Computed values

Within r²SCAN+rVV10, orthorhombic Sr2CdBiAs in Cmc21, orthorhombic is found to have a shear elastic modulus of 25 GPa and a tensile modulus of 62 GPa.

Within r²SCAN, monoclinic bismuth orthovanadate (BiVO4) in Cm, monoclinic is found to have a D_calc of 6.06 g/cm^3 and an atomisation energy per atom of 5.11 eV atom⁻¹. Measurements on BiVO4 (pucherite, Pbcn) find a density of 6.69 g/cm³.